Q: What does DFT-PBE give for tetragonal KNa2CuO2 (I4mm)?
A: The mean atomic volume is 17.6 Å^3/atom.